{"formula": "EuTiSiO5", "sg": "C2/c", "xc": "DFT (r2SCAN)", "electron mass (at 3° from c) [m_e]": 1.7, "electron mass (along b) [m_e]": 7.0, "electron mass (at 3° from the normal to the bc plane) [m_e]": 11}
{"formula": "Zn2PaPuO8", "sg": "Cmmm", "xc": "DFT (r2SCAN)", "electron mass (along c) [m_e]": 4.2, "electron mass (along a) [m_e]": 4.3, "electron mass (along b) [m_e]": 17}
{"formula": "C16H13BrO2", "sg": "P21", "xc": "r2SCAN+rVV10", "electron mass (along b) [m_e]": 1.6, "electron mass (at 15° from [10−1]) [m_e]": 34}
{"formula": "NaBa3NbO6", "sg": "R-3c", "xc": "DFT (r2SCAN)", "electron mass (in the ab plane) [m_e]": 1.6, "electron mass (along c) [m_e]": 0.74}
{"formula": "Sr4HfN4", "sg": "P-1", "xc": "DFT (r2SCAN)", "electron mass (at 29° from the normal to the ac plane) [m_e]": 0.32, "electron mass (at 24° from [10−1]) [m_e]": 0.40, "electron mass (at 5° from [111]) [m_e]": 0.48}
{"formula": "Ba2LaOsO6", "sg": "C2/m", "xc": "DFT (r2SCAN)", "electron mass (normal to the bc plane) [m_e]": 0.63, "electron mass (along c) [m_e]": 1.2, "electron mass (along b) [m_e]": 1.2}
{"formula": "diindium pentatelluride", "sg": "I4/m", "xc": "r2SCAN+rVV10", "electron mass (in the ab plane) [m_e]": 0.66, "electron mass (along c) [m_e]": 0.16}
{"formula": "La2MgZnSe5", "sg": "Cmc21", "xc": "DFT (r2SCAN)", "electron mass (along a) [m_e]": 0.56, "electron mass (along c) [m_e]": 0.84, "electron mass (along b) [m_e]": 1.9}